First-principles data

r²SCAN on r²SCAN+rVV10 geometries gives the reaction Si-O + NH3 → Si-NH2 + H-O of one molecule with one Si-O bond in HfSiO₄ (amorphous) (at one 1.59 Å bond picked for a low product, with the attacked Si bonded to 4 O, and the leaving O to 1 Si and 1 Hf at an angle of 103° to the bond) (remark: barely checked against measurements; a learned potential made the glass; probably about 0.2 eV too low, to judge by coupled cluster on molecules; the search is unsure in glasses with a metal; the highest of 2 saddles) a transition-state energy (relative to the free gas and the empty glass) of 0.96 eV and an activation barrier (from the molecule's lowest state beside the bond) of 1.08 eV. PBE0-D3(BJ) on r²SCAN+rVV10 geometries gives the reaction Si-CH3 + HBr → Si-Br + CH4 of one molecule with one Si-CH3 bond in methyl-terminated OSG (SiCOH) with Me/Si ≈ 0.33 (Si₃₀C₁₀O₅₅H₃₀ cell) (at one 1.83 Å bond picked for a low transition state, with the attacked Si bonded to 3 O and 1 C, and the leaving C to 3 H and 1 Si at angles of 110°, 110° and 112° to the bond) (remark: barely checked against measurements; the glass is a bond-switching model; probably about 0.2 eV too low, to judge by coupled cluster on molecules) a transition-state energy (relative to the free gas and the empty glass) of 1.45 eV and an activation barrier (from the molecule's lowest state beside the bond) of 1.70 eV. r²SCAN+rVV10 gives the reaction Si-O + H2S → Si-SH + H-O of one molecule with one Si-O bond in borophosphosilicate glass with three B and two P to 14 Si (modelled as Si28B6P4O75) (at one 1.62 Å bond picked for a low transition state, with the attacked Si bonded to 4 O, and the leaving O to 2 Si at an angle of 144° to the bond) (remark: barely checked against measurements; the glass is a bond-switching model; probably about 0.2 eV too low, to judge by coupled cluster on molecules) a transition-state energy (relative to the free gas and the empty glass) of 1.14 eV and an activation barrier (from the molecule's lowest state beside the bond) of 1.46 eV. r²SCAN+rVV10 predicts that the reaction O-Co(C5H5)* + MeOH → O-Co(OMe)* + CpH (co-reactant's ligand exchange; following O-H* + CoCp2 → O-Co(C5H5)* + CpH; the grafted Co is bonded to one O and one OH of the surface) on OH-terminated α-cristobalite SiO₂(101), 4.9 single SiOH/nm² (1.63 nm² cell) (remark: this method missed its lab check on barriers; a spin crossing wasn't calculated; the reference surface isn't in its lowest form; the reference surface relaxed to a lower form) has a transition-state energy (relative to the separated reactants) of 0.02 eV and a reverse barrier (from the adsorbed products) of 0.65 eV.